First-principles data

| Crystal | Space group | Theory | Remark | Formation energy [eV/atom] |
|---|---|---|---|---|
| ScYB4N6 | Cm | LDA | doubtful: it includes the strain energy of another functional's geometry | -1.49 |